First-principles data

Crystal	Space group	System	Method	Distance from Pb to its nearest atom (in the bulk, charge 0) [Å]	Löwdin charge of Pb (in the bulk, charge 0) [e]	Relaxation volume (in the bulk, charge 0) [Å³]
Si	Fd-3m	Pb on Si's site at the 90° Shockley partial, Burgers vector 1/6⟨112⟩, line along ⟨110⟩, glide plane (111), core structure: glide set, with the single-period reconstruction, one defect per 15.4 Å of line	r2SCAN	2.58	0.08	14.3